formula	symmetry	system	functional	distance from the Er atom to its nearest neighbour, Sb (charge 0) [Å]	displacement of the Er atom from the lattice site (charge 0) [Å]
GaAlSb2	P-4m2	Er on Al's site, an ordered alloy	HSE06	2.92	0.03